Simulation summary

compound & case & method & remark & result \\
\hline
CCHC(C)CHCHCC* dissociation into CCHCCHCHCC* and C* on Ru(0001) & - & harmonic transition-state theory on r2SCAN+rVV10//rev-vdW-DF2 & the same calculation in rev-vdW-DF2 missed its lab check on barriers & log₁₀ of the forward rate constant k$_{f}$ (s⁻¹) at 200 °C 0.0; log₁₀ of the forward rate constant k$_{f}$ (s⁻¹) at 300 °C 2.4; log₁₀ of the forward rate constant k$_{f}$ (s⁻¹) at 400 °C 4.1; 300 °C reverse rate constant per site at unit coverages, log10(k/s⁻¹) 0.5 \\
the reaction CH3OH* → CH2OH* + H* on Mo(110) & - & harmonic transition-state theory on rev-vdW-DF2 & this method missed its lab check on barriers & log₁₀ of the forward rate constant k$_{f}$ (s⁻¹) at 200 °C 6.2; log₁₀ of the forward rate constant k$_{f}$ (s⁻¹) at 300 °C 7.2; log₁₀ of the forward rate constant k$_{f}$ (s⁻¹) at 400 °C 7.9; 300 °C reverse rate constant per site at unit coverages, log10(k/s⁻¹) 2.0; base-10 logarithm of the reactive sticking coefficient at 300 °C -1.9 \\
O$_{2}$* → 2 O* on CH$_{2}$CHCH$_{2}$-precovered Rh(111) (3.0 CH$_{2}$CHCH$_{2}$/nm²) & simulation cell of 1.01 nm² in the surface plane & harmonic transition-state theory on RPBE//rev-vdW-DF2 & - & log₁₀ of the forward rate constant k$_{f}$ (s⁻¹) at 200 °C 12.3; log₁₀ of the forward rate constant k$_{f}$ (s⁻¹) at 300 °C 12.5; log₁₀ of the forward rate constant k$_{f}$ (s⁻¹) at 400 °C 12.5; 300 °C reverse rate constant per site at unit coverages, log10(k/s⁻¹) -7.8 \\